Simulation summary

## thermal ALD of NiAl on Al-terminated NiAl(100) from Ni(CO)4, then Al(C2H5)3, doses: 10 Pa for 2 s then 100 Pa for 10 s, with 5 s purges
a mean-field microkinetic model on optB88-vdW//rev-vdW-DF2 (worse than guessing on published processes) results
remark: this model missed its lab check; growth from the precursor alone may be false; the model has no sink for the precursor's carbon, so any that stays limits growth; saturation is unsure, as dense layers rebuild the surface; unlimited, CVD-like growth from an endless supply of gas, off the film's composition, with solid C favoured; the amount may depend on the film's assumed reach; the co-reactant alone keeps depositing its own metal
net Al growth per cycle at 300 °C: 270 atoms/nm²
net Ni growth per cycle at 300 °C: 90 atoms/nm²

## Al-terminated TiAl(110) surface (γ phase) dosed with TiCl4 and then Al(C2H5)3 during thermal ALD of TiAl, doses: 10 Pa for 2 s then 100 Pa for 10 s, with 5 s purges
a mean-field microkinetic model on optB88-vdW//rev-vdW-DF2 (worse than guessing on published processes) results
remark: this model missed its lab check; saturation is unsure, as dense layers rebuild the surface; no growth of TiAl, with solid TiC favoured; that may be false, as this functional puts deposition too far uphill
net Al growth per cycle at 100 °C: 0.012 atoms/nm²
net Ti growth per cycle at 100 °C: 0.12 atoms/nm²